Formula  System  Method  Remark  Bond dissociation energy (BDE) at 0 K [eV]
the gas-phase dissociation AcOnBu → CH3C(O)OCH2 + nPr  parent molecule: butyl acetate  B2GP-PLYP-D3(BJ)//ωB97X-D3(BJ)  not checked against measurements; a structure keeps a stray imaginary mode  3.66
the gas-phase dissociation BCl3(NCMe) → BCl2(NCMe) + Cl  NCMe: acetonitrile  PBE0-D3(BJ)//ωB97X-D3(BJ)  not checked against measurements  3.48
gas-phase dissociation MnCp(OH) → MnCp + OH  -  r2SCAN-D4//ωB97X-D3(BJ)  not checked against measurements  4.03
the gas-phase dissociation InMe(OiPr) → InMe + OiPr  -  ωB97M-V//ωB97X-D3(BJ)  not checked against measurements  1.89